| Formula | Case | Theory | Remark | Segregation energy ΔE_seg from a bulk Cu substitutional site (negative if bound) [eV] |
|---|---|---|---|---|
| Ta at the Σ11 (332)[1-10] symmetric tilt grain boundary of fcc Cu | Cu substitutional site, 3.6 Å off the boundary plane, 1 solute/1.20 nm² | DFT (r2SCAN) | this method missed its lab check | -0.20 |